hexagonal MoWRu4Co2 (P-6m2, no. 187) (periodic 1/1 multilayer) was studied in DFT (LDA), where its calculated E_g equals 0.0 eV.

SnPbSSe (P3m1) (1 + 1 superlattice) was studied in DFT-PBEsol, where its calculated E_g equals 0.0 eV.

Within PBE+D3(BJ), rhombohedral HgZnTeSe (R3m, no. 160) is found to have a calculated E_g of 0.0 eV.

Within DFT-PBE, monoclinic tantalum diphosphide (TaP2) (C2/m, no. 12) is found to have a calculated E_g of 0.0 eV.

A two-dimensional structure of gallium(II) selenide (GaSe) (bilayer, 180° twist, Se above a hollow site) was studied in DFT (LDA), where its calculated E_g equals 1.4 eV.

A two-dimensional structure of cobalt dioxide (CoO2) (bilayer, one layer rotated by 180°, O directly above O) was studied in rev-vdW-DF2, where its calculated E_g equals 0.0 eV.

monoclinic PtPdSi2 (P21/m, no. 11) was studied in LDA (VWN), where its calculated E_g equals 0.0 eV.

tetragonal SrPdPt (P-4m2, no. 115) (periodic 2/2 multilayer) was studied in LAK, where its calculated E_g equals 0.0 eV.

trigonal ZnHgSTe (P3m1, no. 156) was studied in DFT-r2SCAN (remark: doubtful: the gap is so narrow that the bands may be crossed or inverted), where its calculated E_g equals 0.1 eV.

Within DFT-PBEsol, orthorhombic Sr2BiTaO6 (Amm2, no. 38) is found to have a calculated E_g of 3.4 eV.

monoclinic In4AlGaN6 (Pc, no. 7) (periodic 2/2 multilayer) was studied in DFT-PBEsol (remark: doubtful: the gap is so narrow that the bands may be crossed or inverted), where its calculated E_g equals 0.1 eV.

orthorhombic arsenic sulfoiodide (AsSI) (Pnma, no. 62) was studied in DFT (LDA), where its calculated E_g equals 1.2 eV.